Calculations on the (100) surface of CoCu in C2/m (14.4 Å film) with DFT-PBE yield a net magnetization of 0.83 μB/atom. With DFT-PBE, we obtain for a (110)-oriented slab of Mo (molybdenum) (ca. 9 Å thick, outermost molybdenum exchanged for iron) a net magnetization of 1.27 μB/atom. With PW91, we obtain for the (100) surface of Co2Cu in I4/mmm (5.1 Å film) a net magnetization of 1.21 μB/atom. Calculations on the (001) surface of orthorhombic MnP in Pnma (5.9 Å film) with DFT (LDA) yield a net magnetization of 1.11 μB/atom.